Calculated properties

Calculations on the (10-10) surface of Ti3N (R-3c) (5.9 Å film) with hybrid DFT (HSE06) yield a theoretical energy band gap of 0.00 eV.
With DFT (r2SCAN), we obtain for the (010) surface of Sc3AsTe3 (P2_1/m) (3.9 Å film) a theoretical energy band gap of 1.11 eV.
With DFT (r2SCAN), we obtain for a thin film exposing the (001) face of lutetium vanadate (LuVO4) (about 8 Å thick (on the ordered crystal's own axes)) a theoretical energy band gap of 2.81 eV.
With DFT-PBEsol, we obtain for CdMg2ZnS4 (C2) a theoretical energy band gap of 2.36 eV.
With r2SCAN+D4, we obtain for AuAlS2 (P2/c) a theoretical energy band gap of 0.89 eV.
With LAK, we obtain for ZrNH (P4/nmm) a theoretical energy band gap of 0.73 eV.
Calculations on a thin film exposing the (11-20) face of SrCu3 (about 10 Å thick, with Zn for the outermost Cu) with hybrid DFT (HSE06) yield a theoretical energy band gap of 0.00 eV.
With hybrid DFT (HSE06), we obtain for the (100) surface of K3F2Br (Immm) (6.4 Å film) a theoretical energy band gap of 4.19 eV.
Calculations on La2Rh2Au (Cmmm) with HISS yield a theoretical energy band gap of 0.00 eV.
With GAM, we obtain for the (010) surface of Hg2Zn3Se4Te (Imm2) (8.4 Å film) a theoretical energy band gap of 0.60 eV.
Measurements on bulk HfO2 (phase not stated) find a band gap of 5.93 eV. Calculations on the (101) surface of hafnium dioxide (HfO2) (P4_2/nmc) (5.8 Å film) with DFT (r2SCAN) yield a theoretical energy band gap of 4.75 eV.
With hybrid DFT (HSE06), we obtain for LaSmN2 (P4/mmm) (remark: doubtful: the run may have ended in a false, metastable or unconverged electronic or spin state) a theoretical energy band gap of 0.00 eV.
Calculations on the (110) surface of Y2RuNi (P4/mmm) (7.1 Å film) with DFT (r2SCAN) yield a theoretical energy band gap of 0.00 eV.
With hybrid DFT (HSE06), we obtain for the (101) surface of Y8InSe4 (I4/m) (3.8 Å film) a theoretical energy band gap of 0.00 eV.
Calculations on an atomically thin sheet of ScTeSe4 (C2/m) (1 layer) with r2SCAN+D3(BJ) yield a theoretical energy band gap of 0.00 eV.
With hybrid DFT (HSE06), we obtain for Ba2HgAsSb (P2_1/m) a theoretical energy band gap of 0.73 eV.
With HSE12, we obtain for the (001) surface of Mn2CuAs2O8 (P-1) (12.3 Å film) a theoretical energy band gap of 3.51 eV.
Calculations on a thin film exposing the (010) face of Ag2SnSe3 (about 13 Å thick ({110} on the underlying cubic axes), with Te for the outermost Se) with hybrid DFT (HSE06) (remark: doubtful) yield a theoretical energy band gap of 0.22 eV.
With vdW-DF-C09, we obtain for an atomically thin sheet of ScSbSe3 (P2_1/m) (2 layers) a theoretical energy band gap of 0.73 eV.
Calculations on ZrFePd4 (F-43m) with PBEsol+DMFT yield a theoretical energy band gap of 0.00 eV.
With HISS, we obtain for an atomically thin sheet of In7GaSe8 (R3m) (1 layer) a theoretical energy band gap of 2.66 eV.
Calculations on the (110) surface of Ca5PdAg4 (P4/mmm) (10.2 Å film) with hybrid DFT (HSE06) yield a theoretical energy band gap of 0.00 eV.
With hybrid DFT (HSE06), we obtain for Mn2AlO6 (P-31m) (remark: doubtful: the run may have ended in a false, metastable or unconverged electronic or spin state) a theoretical energy band gap of 0.00 eV.
With DFT (r2SCAN), we obtain for the (010) surface of CaMgCu (P2_1/c) (8.5 Å film) a theoretical energy band gap of 0.00 eV.
Calculations on the (100) surface of Ta2Mo (C2/m) (4.0 Å film) with hybrid DFT (HSE06) yield a theoretical energy band gap of 0.00 eV.
With PBEsol+DMFT, we obtain for LaRhPF (P4/nmm) a theoretical energy band gap of 0.00 eV.
With r2SCAN+D3(BJ)-ATM, we obtain for Ca4AuZn (P4/mmm) a theoretical energy band gap of 0.00 eV.
With hybrid DFT (HSE06), we obtain for the (001) surface of BiTeS (C2/m) (16.9 Å film) a theoretical energy band gap of 0.76 eV.
With HISS, we obtain for InAl4As4Sb (R3m) a theoretical energy band gap of 1.69 eV.
Calculations on the (100) surface of Ba2Mg6In (C2/m) (10.6 Å film) with hybrid DFT (HSE06) yield a theoretical energy band gap of 0.00 eV.
With EV93, we obtain for the (11-20) surface of Zr4ZnGaC2 (P-6m2) (8.2 Å film) a theoretical energy band gap of 0.00 eV.
With HSE12s, we obtain for KH2N (P2_12_12) a theoretical energy band gap of 3.98 eV.